DFT results

| crystal | symmetry | system | functional | result |
|---|---|---|---|---|
| In5 Ni1 Rh4 | P4/mmm | - | DFT (r2SCAN) | electronic DOS in a window of about ±0.4 eV centered on the Fermi energy 0.431 states/eV per atom |
| Mo2 S8 W1 Zr1 | P3m1 | $\mathrm{Fe_{Mo}}$ (site 2 of 2), 1 out of 8 | rVV10 | electronic DOS in a window of about ±0.4 eV centered on the Fermi energy 0.227 states/eV per atom; spin polarisation near the Fermi level 21.63 %; net spin magnetisation per cell 1.966 μ_B; largest single-site spin moment (m$_{max}$) 1.674 μ_B |
| Ca8 In2 Pt1 | C2/m | - | DFT (PBEsol) | lowest zone-center optical phonon frequency (negative if imaginary) 38.14 1/cm |
| Al3 Co1 Cu1 Ni1 | P4mm | $\mathrm{Au_{Ni}}$, 1 out of 4 | DFT (r2SCAN) | electronic DOS in a window of about ±0.4 eV centered on the Fermi energy 0.261 states/eV per atom; spin polarisation near the Fermi level 11.20 %; net spin magnetisation per cell 2.353 μ_B; largest single-site spin moment (m$_{max}$) 0.843 μ_B |
| RbInBiH | R3m | Sb substituting for Bi, 1 in 8 | DFT (r2SCAN) | lattice parameter along the a axis 4.700 Å; c 20.20 Å; average bond length at the dopant site (3 nearest neighbors) 2.869 Å; relative change in volume per atom -0.649 % |
| Li2ScMnS4 | P2/m | Cd substituting for Sc, 1 in 4 | hybrid DFT (HSE06) | electronic DOS in a window of about ±0.4 eV centered on the Fermi energy 0.115 states/eV per atom; spin polarisation near the Fermi level 89.68 %; net spin magnetisation per cell 15 μ_B; largest single-site spin moment (m$_{max}$) 3.961 μ_B |
| Ba2 Ir1 O4 | I4/mmm | $\mathrm{P_{Ir}}$, 1 out of 5 | PET-MAD-S 1.6 (machine-learned potential) | ΔE$_{sub}$ -3.98 eV |
| K2B2S7 | P-1 | neutral K vacancy, 44-atom cell, from the pure elements | SevenNet-0 (machine-learned potential) | formation energy 2.50 eV |
| Al2 Ga1 Pt4 Y1 | R$\bar{3}$m | $\mathrm{Pb_{Ga}}$, 1 out of 4 | DFT (r2SCAN) | electronic DOS in a window of about ±0.4 eV centered on the Fermi energy 0.247 states/eV per atom |
| Rh2 Ru1 Ta1 | P4/mmm | $\mathrm{Ir_{Ru}}$, 1 out of 8 | SevenNet-0 (machine-learned potential) | ΔE$_{sub}$ -0.78 eV |
| Ta4Mo2ZnGa3 | Amm2 | - | DFT (r2SCAN) | E$_f$ -0.21 eV/atom |
| Mn3Sb | - | (111) film, about 9 Å thick | DFT (PBEsol) | magnetic moment 1.65 μB/atom |
| Ag2 F8 Pd1 Sn1 | P$\bar{1}$ | (110) surface, 3.7 Å slab | DFT (r2SCAN) | ionization energy 6.74 eV |
| Sr2Au2Al | Fdd2 | (100) surface, 10.8 Å film | MS1 | calculated band-gap energy 0.00 eV |
| Hf12Zn11CoN4 | R3m | - | DFT (r2SCAN) | lattice parameter along the a axis 8.432 Å; c 20.58 Å |
| Ni6AlTe2 | Cm | neutral Ni-on-Te antisite (5-fold site), 36-atom cell, from the pure elements | DFT (PBEsol) | formation energy 3.09 eV |